Simulation summary

HSE06 predicts that NbIrCo2 (space group P4/mmm) (-1.6% biaxial strain in the (110) plane) has a N(E) within ~0.2 eV of E_F of 0.311 states/eV per atom, a ⟨v_F⟩ of 5.453 10⁵ m/s, an E_strained − E_unstrained of 12.85 meV/atom and a ⟨σ_∥⟩ (tension positive) of -10.37 GPa.

HSE06+D3(BJ) gives Hf2TiSe3Te3 (space group P3m1, trigonal) a N(E) within ~0.2 eV of E_F of 0.182 states/eV per atom.

LDA gives La2AsTe (space group R-3m, rhombohedral) a N(E) within ~0.2 eV of E_F of 0.431 states/eV per atom and a ⟨v_F⟩ of 5.550 10⁵ m/s.

r²SCAN predicts that ZrPtNi4 (space group F-43m) has a N(E) within ~0.2 eV of E_F of 0.941 states/eV per atom.

r²SCAN predicts that NbTiC2 (space group Pmmn) (on the lattice of ZrTiC2) has a N(E) within ~0.2 eV of E_F of 0.331 states/eV per atom.

HSE06 predicts that ordered Cd2PtIn0.5Al0.5 (space group P-6m2, hexagonal) has a N(E) within ~0.2 eV of E_F of 0.196 states/eV per atom.

HSEsol predicts that CoPd5 (space group P-62m, hexagonal) has a N(E) within ~0.2 eV of E_F of 0.513 states/eV per atom, a spin polarization around the Fermi energy of -56.23 % and a max. atomic spin moment m_s of 2.580 Bohr magnetons.

rev-vdW-DF2 predicts that NbWSSe3 (space group P3m1, trigonal) has a N(E) within ~0.2 eV of E_F of 0.467 states/eV per atom.